DFT results

| Formula | System | Method | Remark | Result |
|---|---|---|---|---|
| freestanding Hf0.5Zr0.5O2 membrane with (101) faces and 5 cation layers, derived from the tetragonal P42/nmc polymorph | indexed on a 3.6 × 3.6 × 5.2 Å cell, Hf and Zr in alternate planes, with 6 H2O taken up on each face per 45 Å² cell | PBEsol on r2SCAN+rVV10 geometries | not checked against measurements | energy relative to the bulk monoclinic (P21/c) phase and free H2O at 0 K -150.4 meV per cation; energy of the crystal that it was cut from relative to the bulk monoclinic (P21/c) phase 106.6 meV per cation |
| a free-standing (011) film of 8 cation layers cut from monoclinic (P21/c) HfO2 | with 4 H2O taken up on each face per 37 Å² cell | r2SCAN+rVV10 | not checked against measurements | energy relative to the bulk monoclinic (P21/c) phase and free H2O at 0 K -155.5 meV per cation |
| freestanding (100)-oriented ZrO2 thin film 6 cation layers thick, cut from the ferroelectric orthorhombic Pca2_1 phase | polar axis c, with 3 H2O taken up on each face per 26 Å² cell | one-shot HSE06 on r2SCAN+rVV10 orbitals and geometries | not checked against measurements | energy relative to the bulk monoclinic (P21/c) phase and free H2O at 0 K -17.2 meV per cation; energy of the crystal that it was cut from relative to the bulk monoclinic (P21/c) phase 62.4 meV per cation |